When ilmenite-type ZnSiO3 (R-3) is calculated with r2SCAN+rVV10, the lowest optical phonon frequency at Γ is 152 cm^-1 and the ω_max(Γ) with LO–TO splitting is 923 cm^-1.